{"formula": "Ti3Si5C8", "sg": "P3m1", "case": "P substituting for Si (site 1 of 5), 20% P", "xc": "r2SCAN0", "remark": "doubtful: the moment doesn't fit the electron count, so bands are partly filled on this k-mesh", "net spin moment of the cell [μB]": 0.625, "largest spin moment on one atom [μB]": 0.113}